Simulation summary

Sc4Ir5In [P4/m] | DFT (PBE) | magnetic moment 0.00 μB/atom
PbHSI [C2/m] | optB86b-vdW | magnetic moment 0.00 μB/atom
MnNiP [Pnma] | DFT (PBE) | magnetic moment 0.73 μB/atom
La5Pb3As [P63/mcm] | r2SCAN meta-GGA | magnetic moment 0.00 μB/atom
Na2PdC2 [P-3m1] | r2SCAN meta-GGA | magnetic moment 0.00 μB/atom
YPaPt2 [Pmma] | r2SCAN meta-GGA | magnetic moment 0.00 μB/atom
HgMoO4 [C2/c] | r2SCAN+rVV10 | magnetic moment 0.00 μB/atom
thallium(III) arsenate [I41/a] | r2SCANh | magnetic moment 0.00 μB/atom
KLiHgS2 [I-4m2] | HSE06 hybrid DFT | magnetic moment 0.00 μB/atom
double perovskite Cs2KScCl6 | r2SCAN+rVV10 | magnetic moment 0.00 μB/atom
Cu2PO4 [I-42m] | r2SCAN meta-GGA | magnetic moment 0.14 μB/atom
Sc2Co6Zn11 [Cm] | DFT (PBEsol) | magnetic moment 0.31 μB/atom
KMnNO4 [R-3] | r2SCAN+U | magnetic moment 0.00 μB/atom
Pd6CdZn [P4/mmm] | r2SCAN meta-GGA | magnetic moment 0.00 μB/atom
BaMoAl4Ge2 [P4/mmm] | r2SCAN meta-GGA | magnetic moment 0.00 μB/atom
Ba2FeO4 [Cmce] | r2SCAN+U | magnetic moment 0.57 μB/atom
KZn4SbP2 [R-3m] | DFT (PBE) | magnetic moment 0.00 μB/atom
HfNi2ZnSb2 [R3m] | DFT (PBE) | magnetic moment 0.00 μB/atom
PtIrO4 [I41md] | r2SCAN meta-GGA (remark: the magnetic order is undecided) | magnetic moment 0.10 μB/atom
NiIrO4 [I41md] | r2SCAN+U | magnetic moment 0.17 μB/atom
LiThIrSn [F-43m] | r2SCAN meta-GGA | magnetic moment 0.00 μB/atom
GdAu2Ge2 [I4/mmm] | r2SCAN meta-GGA | magnetic moment 0.00 μB/atom
LiMnCrF6 [C2/c] | DFT (PBE) | magnetic moment 0.89 μB/atom [lab value: LiMnCrF6 (phase not stated): saturation moment per atom = 0.456 μB (4.2 K)]
Cd2HfTiO6 [R3] | r2SCAN meta-GGA | magnetic moment 0.00 μB/atom